{"formula": "bilayer of α-In2Se3 (fourfold side up) on α-In2Se3 (fourfold side down) midway between AbBcA BaCcB and AbBcA CbAaC stacking", "case": "under 0.5 GPa of vertical compressive stress, atomic planes lettered upward, capitals mark anions", "xc": "LDA", "remark": "not checked against measurements; a layer's own planes slip at some shifts, so it may keep its form only by symmetry", "energy (enthalpy) relative to AbBcA BaCcB stacking [meV per unit cell]": 31.33, "distance from the top atomic plane of the lower layer to the bottom atomic plane of the upper layer [Å]": 2.851}